First-principles data

1. neutral Zn atom interacting with a neutral Os atom in vacuum, spin-polarized (unrestricted), lowest state found: scalar-relativistic r2SCAN expectation value of S² at a separation of 1.4 Å 2.02, expectation value of S² at a separation of 1.5 Å 2.02, expectation value of S² at a separation of 1.6 Å 2.02, expectation value of S² at a separation of 1.8 Å 6.05, expectation value of S² at a separation of 2 Å 6.06, expectation value of S² at a separation of 2.2 Å 6.06
2. CH2NH_ads → CHNH_ads + H_ads on silicon-terminated NiSi2(111): optB88-vdW//rev-vdW-DF2 (remark: the same calculation in rev-vdW-DF2 missed its lab check) E_TS − E_IS, with the adsorbed reactant as initial state 0.94 eV, transition-state level on the energy profile, with the gas-phase reactant as zero -0.51 eV
3. a free-standing (111) film of 5 cation layers cut from monoclinic (P21/c) ZrO2, in-plane lattice relaxed, with areas as cut, bare: one-shot HSE06 on r2SCAN+rVV10 orbitals and geometries (remark: not checked against measurements; the k-mesh can miss a band edge) electron affinity from the bulk CBM, averaged over both surfaces 2.61 eV
4. amorphous SiO2 surface with 4.1 OH groups per nm², band of the torsion of OH bonded to Si (mixed with the motion of the slab's own bonds; skeletal bend at Si bonded to four O; the lower in wavenumber of 2 such; one mode per cell) at the reacting site after the step O-H* + Hf(NEtMe)4 → O-Hf(NEtMe)3* + HNEtMe, simulation cell of 1.5 nm²: r2SCAN+rVV10 (remark: such values missed their lab check in r2SCAN+rVV10; one small patch, and a learned potential made the glass; the product may have lower forms; less sure, as it couples to atoms that were held) harmonic vibrational frequency 791 1/cm
5. interstitial H near the a-Al2O3/a-InGa3Zn2O8 interface, 0.6 Å into the amorphous Al2O3 from interface 1, bonded to 1 O at charge +1, bonded to 2 O at charge -1, Fermi level at the VBM of amorphous InGa3Zn2O8, against H2 molecules: HISS (remark: one site in one model; the H stays a proton, with its electrons on the stack's own atoms; not checked against measurements) E_f (q = 0) 2.04 eV, E_f (q = -1) 4.63 eV
6. Hf0.5Zr0.5O2 with the monoclinic P21/c structure, Mn acceptors on 3.12% of the cation sublattice, O-site vacancies (1.56%) providing charge compensation, no applied stress, one SQS realization with cell contents Zr16Hf15MnO63: r2SCAN+rVV10 (remark: not checked against measurements) shortest axis of the pseudocubic unit cell 5.116 Å, intermediate pseudocubic lattice constant 5.201 Å, max(a_pc, b_pc, c_pc) 5.282 Å
7. otherwise H-covered Si(111), reaction NH3(g) → NH2* + H* (dissociative adsorption) at two neighbouring top atoms (bare Si and bare Si), 1.15 nm² cell: r2SCAN+rVV10 d(N–Si) at the TS (bond formed) 1.85 Å, d(H–Si) at the TS (bond formed) 1.85 Å, R(N-H) in the transition-state geometry, bond broken 1.40 Å, lower bound on ν‡ (imaginary mode, absolute value) 1286 1/cm
8. OH-terminated amorphous HfO2 (6.7 OH nm⁻²), reaction Hf(NMe2)4 → HfC8H24N4(H)* (in which the surface's O-H bond parts, with what it took from the surface in brackets; Hf(NMe2)4 = tetrakis(dimethylamido)hafnium) at a full inhibitor layer of trichloro(propyl)silane (bound by Si(nPr)Cl3 + H* → SiC3H7Cl2* + HCl; 2.5 per nm²), supercell area of 1.19 nm²: HSE06-D3(BJ)//r2SCAN+rVV10 (remark: not checked against measurements; one patch of a glass that a learned potential made) TS energy relative to separated reactants -0.33 eV, transition-state energy relative to the adsorbed state 0.61 eV, shift of the transition-state energy by the inhibitor, inhibited less uninhibited surface, each at its best site 2.15 eV, reaction energy with the products still adsorbed, referenced to the separated reactants -0.59 eV
9. amorphous Si3N4 with 4.3 NH2 and 4.3 NH per nm², bis(ethylcyclopentadienyl)ruthenium adsorbed on a full inhibitor layer of CF3COOH (bound by CF3COOH + NH2* → C2O2F3* + NH3; 3.4 per nm²), 1.16 nm² cell: optB88-vdW//r2SCAN+rVV10 (remark: not checked against measurements; one patch of a glass that a learned potential made; the slab has a lower form) molecular E_ads, negative for exothermic adsorption -0.96 eV
10. reaction step from MoCl5* and SiH3* to MoCl4* and SiH3Cl* on the Mo(111) facet: r2SCAN+rVV10//rev-vdW-DF2 (remark: this method puts whole depositions too far uphill) energy of reaction with all species adsorbed separately 1.66 eV
11. ZrO2:(Y,F) in the polar Pca2₁ phase, 12.5% cation-site Y and 6.25% anion-site F, σ = 0, one Zr28Y4O60F4 SQS supercell, coherent polarization reversal with polar/spacer layer exchange: LDA (remark: the same calculation in r2SCAN+rVV10 missed its lab check; real films switch at far lower fields) forward-switching intrinsic E_c, from the steepest gradient of the energy–polarization path 13.1 MV/cm, intrinsic coercive field from the maximum slope of the switching path, backward 5.1 MV/cm
12. bare non-crystalline InGaZnO4, surface O atom (bonded to Ga, Zn and In, and to Ti of the adsorbate; 1.7 Å below the adsorbate-free surface's top heavy atom) beside intact adsorbed TiCl4, surface coverage 0.86 nm⁻²: r2SCAN+rVV10 (remark: one small patch, and a learned potential made the glass) O-Ga bond distance 1.93 Å, O-Zn bond distance 2.01 Å, O-In bond distance 2.39 Å, O(surface)-Ti(adsorbate) bond distance 2.12 Å